First-principles data

When a (111) slab of Mn-Ni-Al-Bi compound Mn₈Ni₉Al₁₈Bi (C2/m, no. 12) is calculated with r²SCAN, the WF is 4.3 eV.
We ran r²SCAN on the (116) surface of Sr2Pd7ZnP3 (I-4m2) and found that its WF is 4.0 eV.
When the (011) surface of CaRh2Si (Pnma) is calculated with r²SCAN, the WF is 2.8 eV.
We ran r2SCAN+rVV10 on a (110) slab of strontium fluoride Sr₂F₅ (Ibam, no. 72) and found that its WF is 7.1 eV.
We ran r²SCAN on the (110) surface of PrPt3B (P4mm) and found that its WF is 3.8 eV.
When a (101) slab of Fe-Al compound Fe₈Al (I4/mmm, no. 139) is calculated with r²SCAN, the WF is 4.0 eV.
We ran r²SCAN on a (10-13) slab of lanthanum scandium palladium germanide LaScPd₂Ge₂ (P-3m1, no. 164) and found that its WF is 3.3 eV.
When a (10-14) slab of barium ruthenium iridium oxide Ba₃Ru₂IrO₉ (R-3m, no. 166) is calculated with r²SCAN, the WF is 4.3 eV.
When a (221) slab of magnesium platinum germanide Mg₂Pt₅Ge (Cmmm, no. 65) is calculated with r²SCAN, the WF is 4.8 eV.
We ran r²SCAN on the (10-10) surface of Y3SiN2 (P63/mmc) and found that its WF is 2.5 eV.
When a (10-13) slab of thorium hafnium nitride ThHf₂N₃ (P-3m1, no. 164) is calculated with r²SCAN, the WF is 2.7 eV.
When a (13-41) slab of Mg-Ag-Zn compound MgAg₆Zn₆ (R-3, no. 148) is calculated with r²SCAN, the WF is 4.4 eV.
We ran r²SCAN on the (10-17) surface of Ni2PtSi4 (R-3m) (no spin) and found that its WF is 4.8 eV.
When a (210) slab of Ba-Ag compound BaAg (Pnma, no. 62) is calculated with r²SCAN, the WF is 2.4 eV.
When a (02-21) slab of hafnium nickel silicide HfNi₆Si₄ (R-3m, no. 166) is calculated with r²SCAN, the WF is 4.7 eV.
We ran r²SCAN on a (010) slab of Ta-Ni-Ru compound TaNi₂Ru (Cmcm, no. 63) and found that its WF is 5.0 eV.
When a (11-20) slab of Zr-Cu-Pb compound Zr₅CuPb₃ (P6₃/mcm, no. 193) is calculated with r2SCAN+rVV10, the WF is 4.2 eV.
We ran r²SCAN on the (02-21) surface of Lu2FeAl3 (R-3m) and found that its WF is 3.7 eV.
We ran RPBE on a (114) slab of Pt-Cd compound Pt₂Cd (I4₁/amd, no. 141) and found that its WF is 4.6 eV.
We ran r²SCAN on the (01-12) surface of Li4MgHg (P-3m1) and found that its WF is 3.4 eV.
We ran r²SCAN on a (10-12) slab of mercury hafnium nitride HgHf₄N₃ (P6₃/mmc, no. 194) and found that its WF is 3.2 eV.
We ran r²SCAN on a (111) slab of lanthanum magnesium silicide LaMg₂Si₂ (P4/mmm, no. 123) and found that its WF is 3.8 eV.
When a (130) slab of zirconium copper oxide Zr₃CuO (Cmcm, no. 63) is calculated with r2SCAN+rVV10, the WF is 3.7 eV.
We ran r²SCAN on a (041) slab of Nb-Ru compound Nb₅Ru (Cmmm, no. 65) and found that its WF is 3.6 eV.
When a (010) slab of tin telluride SnTe₅ (P2/m, no. 10) is calculated with r2SCAN+rVV10, the WF is 4.6 eV.
We ran r²SCAN on a (103) slab of neodymium platinum aluminum silicide NdPt₂AlSi (P4/nmm, no. 129) and found that its WF is 4.0 eV.
We ran r²SCAN on a (331) slab of Ru-Zn compound RuZn₆ (Fm-3m, no. 225) and found that its WF is 4.1 eV.
We ran rev-vdW-DF2 on a 1T-ZrTe₂(0001) slab and found that its WF is 5.1 eV.
When a (0001) slab of barium calcium cobalt iodide Ba₂Ca₄Co₆I₃ (P-6m2, no. 187) is calculated with r²SCAN, the WF is 4.1 eV.
We ran r²SCAN on a (10-3) slab of lanthanum platinum boride La₂Pt₄B (P2₁/m, no. 11) and found that its WF is 3.6 eV.
We ran r²SCAN on a (112) slab of zirconium copper silicide Zr₂Cu₂Si₃ (P4/nmm, no. 129) and found that its WF is 4.5 eV.
We ran r²SCAN on a (111) slab of Ti-Co compound TiCo₅ (Cmmm, no. 65) and found that its WF is 4.4 eV.